First-principles data

* ZnGa2S4 in R-3m, sheet, 2 layers: HSEsol electron affinity 3.8 eV
* NbC in P63/mmc, (10-10) facet, 21.6 Å slab: r²SCAN density of states within about 0.2 eV of the Fermi level 0.429 states/eV per atom
* Al2Y2GeSi in Amm2, (010) facet, 6.0 Å slab: GGA-PBEsol work function 3.5 eV
* chalcopyrite ZnSiAs2 in I-42d, (110) facet, 4.0 Å slab: GGA-PBEsol mean distance to the nearest neighbour 2.316 Å, distance between the film's outermost nuclei 2.932 Å, shortest distance between two atoms 2.285 Å
* GaInSSe in R3m: rev-vdW-DF2 hole mass (harmonic mean over directions) 0.246 m_e
* B2NP in R3m, neutral P on the B site (P_B) (next to 3 N and 1 P), supercell size: 28 atoms: HSE03 calculated widest gap near the Fermi level 0.854 eV, calculated gap between filled and empty levels 0.854 eV
* ReNbS4, two-dimensional (2D) nanosheet: GGA-PBEsol lattice constant a 3.165 Å, lattice constant b 5.486 Å, height between the outermost atoms 3.190 Å
* Mg3Hg2S4Se in R3m, (11-20) facet, 6.2 Å slab: GGA-PBEsol electron affinity 3.9 eV
* HfN in P63/mmc, (10-10) facet, 8.1 Å slab: CHGNet 0.3.0 (machine-learned potential) surface energy 1.0 J/m2
* ordered TiSi0.5Ge0.5 in Pmmm, neutral Si vacancy (V_Si), supercell size: 32 atoms: GGA-PBEsol mean outward shift of the defect site's first shell of neighbours -0.019 Å, largest shift of a host atom 0.097 Å
* AlAg in P-6m2, (11-20) facet, 7.4 Å slab: GGA-PBE density of states within about 0.2 eV of the Fermi level 0.343 states/eV per atom
* CsCl-type PdMg: GGA-PBEsol calculated band gap 0.0 eV
* SiP, two-dimensional (2D) nanosheet: GGA-PBE mean distance to the nearest neighbour 2.278 Å, height between the outermost atoms 4.727 Å, lattice constant a 3.533 Å, lattice constant b 20.55 Å, mean distance from Si to its 4 nearest neighbours 2.302 Å
* BiNbLi2O6 in R-3, (11-20) facet, 5.3 Å slab: GGA-PBE mean distance to the nearest neighbour 1.953 Å, distance between the film's outermost nuclei 4.759 Å, shortest distance between two atoms 1.770 Å
* NaBaP in P-62m: PBE+D3 (remark: doubtful: the cell isn't fully relaxed) calculated band gap 0.9 eV
* PtSnTe4 in P2/m, neutral Te vacancy (V_Te) (next to 2 Pt and 1 Sn), supercell size: 24 atoms: PBE+D3(BJ) density of states within about 0.4 eV of the Fermi level 0.420 states/eV per atom
* Hf4CN in Cmmm, (010) surface, 15.2 Å film: GGA-PBE mean distance to the nearest neighbour 2.241 Å, distance between the film's outermost nuclei 14.30 Å, shortest distance between two atoms 2.198 Å
* 15R-SiC in R3m, B substituting for C (B_C) (site 1 of 5), substituted fraction x = 1/20: GGA-PBE lattice constant a 3.101 Å, lattice constant c 38.23 Å, mean distance from the doped site to its 4 nearest neighbours 1.954 Å, change in volume per atom 1.101 %
* ScYN2 in P4/mmm, (110) facet, 7.1 Å slab: HSE03 calculated band gap 0.9 eV
* Bi3Sb5 in R3m, neutral Sb-on-Bi antisite, 32-atom cell, Bi-rich: r²SCAN (remark: doubtful: it includes the strain energy of another functional's geometry) formation energy 0.1 eV
* PdTaNbS6 in Cm, sheet, 1 layer: r²SCAN+D3(BJ) work function 5.7 eV
* Ag2Sr in Imma, (110) facet, 6.0 Å slab: MACE-MPA-0 (machine-learned potential) surface energy 0.6 J/m2
* YSeH in P-6m2, (11-20) facet, 3.8 Å slab: HSE06@PBE calculated band gap 2.0 eV
* alpha-TiCl3 in R-3: LDA net magnetic moment 0.3 μB/atom